compound, symmetry, system, functional, result
La18Mn8AlSb36, C2, -, DFT-r2SCAN, calculated band gap 0.00 eV
ScAuGe, P6_3mc, (0001) facet, DFT-r2SCAN, E_surf 1.31 J/m²